Calculated properties

Within r²SCAN+rVV10, a tetragonal NbAs(101)/hexagonal TiB2(0001) junction is found to have an ideal work of separation of 4.04 J m-2, a shortest interatomic distance across the interface of 2.37 Å and an interfacial contact potential of -0.414 eV.
R-3m YOF(0001) on F-43m ZnS(111)A was studied in r²SCAN+rVV10, where its ideal work of separation equals 0.699 J m-2, its shortest interatomic distance across the interface equals 2.16 Å and its dipole-induced potential shift at the interface equals -0.337 eV.
Within r²SCAN+rVV10, a cubic Ge(100)/cubic RbCl(100) junction is found to have an ideal work of separation of 0.260 J m-2, a shortest interatomic distance across the interface of 2.50 Å and a dipole-induced potential shift at the interface of 1.29 eV.
Within r²SCAN+rVV10, a body-centered tetragonal In(110)/monoclinic Hf2Te(001) junction is found to have an ideal work of separation of 1.06 J m-2, a shortest interatomic distance across the interface of 3.02 Å and an interfacial contact potential of 0.722 eV.
a hexagonal Hf(0001)/trigonal HfS2(0001) junction was studied in r²SCAN+rVV10 (remark: this method failed a lab check: work of separation), where its ideal work of separation equals 1.93 J m-2.
P63/mmc InGaO3(0001) on Fd-3m MgAl2O4(111) was studied in r²SCAN+rVV10, where its ideal work of separation equals 2.23 J m-2, its shortest interatomic distance across the interface equals 1.70 Å and its dipole-induced potential shift at the interface equals 1.18 eV.
a cubic CsBr(110)/hexagonal MoTe2(0001) junction was studied in r²SCAN+rVV10, where its ideal work of separation equals 0.243 J m-2, its shortest interatomic distance across the interface equals 3.76 Å and its dipole-induced potential shift at the interface equals -0.353 eV.
a fcc Al(111)/1T'-MoTe2(001) junction was studied in r²SCAN+rVV10, where its ideal work of separation equals 0.465 J m-2, its shortest interatomic distance across the interface equals 2.78 Å and its interfacial contact potential equals -0.599 eV.